Simulation summary

FeCu2Pt (space group P4/mmm)
functional: HSE06
net magnetization: 0.96 μB/atom

CoCu2In2 (space group P3m1), at 16 GPa
functional: WC
net magnetization: 0.00 μB/atom

NaScMnCl6 (space group P312)
functional: r2SCAN
net magnetization: 0.56 μB/atom

Fe2RuCd3 (space group P4/mmm)
functional: PBEsol
net magnetization: 0.95 μB/atom